Task: estimate the EAM (force field) result for Fe3Ni5 (P2/m).
Answer: GH 60.47 GPa, Hill-averaged Young's modulus 159.8 GPa, maximum zone-centre vibrational frequency of the computational cell 307.5 1/cm, Poisson's ratio (Voigt–Reuss–Hill average) 0.322, polycrystalline longitudinal elastic wave velocity vl 5.182 km/s and S-wave velocity of the polycrystalline material 2.658 km/s

Task: estimate the LDA result for Cs2GeCl4Br2 (I4/mmm).
Answer: GH 9.65 GPa, Hill-averaged Young's modulus 24.75 GPa, elastic stiffness constant C11 33.59 GPa, elastic stiffness constant C12 10.17 GPa and elastic stiffness constant C13 14.79 GPa

Task: estimate the r2SCAN+D3(BJ) result for ZnN2F2 (C2/m).
Answer: GH 10.40 GPa, Hill-averaged Young's modulus 27.63 GPa and Poisson's ratio (Voigt–Reuss–Hill average) 0.329

Task: estimate the PET-OMat-S (machine-learned potential) result for Fe8Al (I4/mmm).
Answer: GH 78.15 GPa, Hill-averaged Young's modulus 196.8 GPa, elastic stiffness constant C11 203.3 GPa, elastic stiffness constant C12 108.5 GPa, elastic stiffness constant C13 100.7 GPa and elastic stiffness constant C33 199.7 GPa

Q: What does PET-OMAD-S (machine-learned potential) give for GaAl5Sb6 (Pmm2)?
A: The GH is 28.69 GPa, the Hill-averaged Young's modulus is 71.59 GPa, the Poisson's ratio (Voigt–Reuss–Hill average) is 0.248, the empirical-model Hv is 4.332 GPa, the polycrystalline longitudinal elastic wave velocity vl is 4.382 km/s and the S-wave velocity of the polycrystalline material is 2.537 km/s.

Q: What does PET-OMat-S (machine-learned potential) give for Li2Sr2PBi (P-6m2)?
A: The GH is 26.65 GPa, the Hill-averaged Young's modulus is 63.73 GPa, the elastic stiffness constant C11 is 77.32 GPa, the elastic stiffness constant C12 is 19.29 GPa, the elastic stiffness constant C13 is 18.96 GPa and the elastic stiffness constant C33 is 50.93 GPa.

Q: What does PET-OMAD-S (machine-learned potential) give for Sc3InYN5 (R3m)?
A: The GH is 122.8 GPa, the Hill-averaged Young's modulus is 301.5 GPa, the elastic stiffness constant C11 is 364.7 GPa, the elastic stiffness constant C12 is 102.9 GPa, the elastic stiffness constant C13 is 90.48 GPa and the elastic stiffness constant C33 is 362.1 GPa.

Q: What does PET-OMAD-S (machine-learned potential) give for Ca6Se3TeS2 (C2/m)?
A: The GH is 32.86 GPa, the Hill-averaged Young's modulus is 80.80 GPa, the Poisson's ratio (Voigt–Reuss–Hill average) is 0.230, the polycrystalline longitudinal elastic wave velocity vl is 5.051 km/s, the S-wave velocity of the polycrystalline material is 2.993 km/s and the elastic Debye temperature θD is 336.4 K.

Q: What does SevenNet-l3i5 (machine-learned potential) give for LaNaOSe (P4/nmm)?
A: The GH is 28.77 GPa, the Hill-averaged Young's modulus is 74.22 GPa, the elastic stiffness constant C11 is 111.3 GPa, the elastic stiffness constant C12 is 39.85 GPa, the elastic stiffness constant C13 is 33.94 GPa and the elastic stiffness constant C33 is 93.92 GPa.

Q: What does PET-MAD-S 1.6 (machine-learned potential) give for MgPbF6 (Fm-3m)?
A: The GH is 35.56 GPa, the Hill-averaged Young's modulus is 92.70 GPa, the elastic stiffness constant C11 is 187.9 GPa, the elastic stiffness constant C12 is 23.87 GPa, the elastic stiffness constant C44 is 18.73 GPa and the Poisson's ratio (Voigt–Reuss–Hill average) is 0.303.

Task: estimate the SevenNet-0 (machine-learned potential) result for Sr2CaAg (P4mm).
Answer: GH 8.50 GPa, Hill-averaged Young's modulus 22.34 GPa, elastic stiffness constant C11 34.48 GPa, elastic stiffness constant C12 9.88 GPa, elastic stiffness constant C13 14.47 GPa and elastic stiffness constant C33 33.34 GPa

Q: What does SevenNet-0 (machine-learned potential) give for Ca6SnPbNF (F-43m)?
A: The GH is 16.58 GPa, the Hill-averaged Young's modulus is 43.96 GPa, the maximum zone-centre vibrational frequency of the computational cell is 376.8 1/cm, the ΔE_mix vs. Fm-3m Ca6Pb2NF and Fm-3m Ca6Sn2NF is -0.760 meV per atom, the Poisson's ratio (Voigt–Reuss–Hill average) is 0.326 and the polycrystalline longitudinal elastic wave velocity vl is 3.949 km/s.

Q: What does PET-MAD-S 1.6+D3(BJ) (machine-learned potential) give for InGa3Se4Te2 (Cm)?
A: The GH is 18.58 GPa, the Hill-averaged Young's modulus is 46.25 GPa, the Poisson's ratio (Voigt–Reuss–Hill average) is 0.244, the polycrystalline longitudinal elastic wave velocity vl is 3.215 km/s, the S-wave velocity of the polycrystalline material is 1.870 km/s and the elastic Debye temperature θD is 203.5 K.

Q: What does PET-MAD-S 1.6 (machine-learned potential) give for Zr2N2O (I4/mmm)?
A: The GH is 38.74 GPa, the Hill-averaged Young's modulus is 106.5 GPa, the elastic stiffness constant C11 is 171.1 GPa, the elastic stiffness constant C12 is 122.0 GPa, the elastic stiffness constant C13 is 111.6 GPa and the elastic stiffness constant C33 is 264.4 GPa.

Task: estimate the MACE-MPA-0+D3(BJ) (machine-learned potential) result for Sr2ZrPdO6 (Fm-3m).
Answer: GH 67.85 GPa, Hill-averaged Young's modulus 176.2 GPa, elastic stiffness constant C11 283.4 GPa, elastic stiffness constant C12 76.99 GPa, elastic stiffness constant C44 50.93 GPa and maximum zone-centre vibrational frequency of the computational cell 734.9 1/cm

Task: estimate the PET-OMat-S (machine-learned potential) result for RbMgBi (P4/nmm).
Answer: GH 11.58 GPa, Hill-averaged Young's modulus 28.44 GPa, elastic stiffness constant C11 40.53 GPa, elastic stiffness constant C12 7.77 GPa, elastic stiffness constant C13 10.18 GPa and elastic stiffness constant C33 23.48 GPa